The (100) surface plane of BaRuIrGe2 in #119 (film thickness 17.1 Å) was studied in TASK, where its E_vac − EF equals 3.37 eV.

F substituting for B in AlB2-type MgB2 in P6/mmm (1 in 48) was studied in r²SCAN, where its density of states within about 0.4 eV of the Fermi energy equals 0.169 states/eV per atom.

Within MACE-MPA-0+D3(BJ) (machine-learned potential), a cadmium atom occupying a bismuth lattice site (Cd_{Bi}) (site 4 of 4) in ordered Bi2S0.5Te2.5 in #1 (1-in-12 replacement) is found to have an energy of substitution of 0.13 eV.

The neutral germanium vacancy (V_{Ge}) in Sc3ZnAl3Ge2 in #157 (cell size N_atoms = 27) was studied in r²SCAN+SOC, where its density of states within about 0.4 eV of the Fermi energy equals 0.508 states/eV per atom.

Fe substituting for Ni in Ni2As in Fm-3m (1 in 16) was studied in r²SCAN+rVV10, where its density of states within about 0.4 eV of the Fermi energy equals 0.703 states/eV per atom and its largest local magnetic moment (spin contribution) equals 2.297 μ_B.

The (010) surface of Zr4Co in Ibam (12.6 Å film) was studied in N12, where its density of states within about 0.2 eV of the Fermi energy equals 1.322 states/eV per atom.

Within BLYP, the (100) surface of La5Ir2Zn5 in C2/m (11.5 Å film) is found to have a density of states within about 0.2 eV of the Fermi energy of 0.860 states/eV per atom.

Within HISS, MgCoF4 in #65 (in-plane biaxial strain of +1%, (001)-oriented, i.e. {001} in the tetragonal setting) (remark: doubtful) is found to have a theoretical largest spacing between adjacent energy levels near the Fermi level of 6.606 eV.